Computed values

Within r2SCAN on HSE06 geometries, P on Si's site next to interstitial F in α-quartz SiO2 [P3221] (charge +1, spin 1/2, about C1 symmetry, nucleus: O with 2 Si at 1.63 to 1.65 Å, 2.18 Å from the atom with the most spin) (remark: HSE06, which gave the structure, may spread the hole too far) is found to have a ¹⁷O quadrupolar coupling constant C$_Q$ of -4.08 MHz and a spin density integrated over the atom's Voronoi cell of 0.209 electrons.

Within HSE, a N$_{\mathrm{O}}$ center in monoclinic InGaZnO$_4$ [P2/m] (Ga and Zn ordered in rows, charge +1, spin 1, on the O site with 2 Ga and 2 Zn at a mean 1.99 Å, about Cs symmetry, nucleus: O with 2 Ga at 1.88 to 1.94 Å and 1 Zn at 2.05 Å, 2.83 Å from the atom with the most spin, mean of 2 alike) (remark: this charge is never the stable one; the sign means little, as η is near 1) is found to have a ¹⁷O quadrupolar coupling constant C$_Q$ of 3.58 MHz and an EFG asymmetry (V$_{xx}$ − V$_{yy}$)/V$_{zz}$ of 0.90.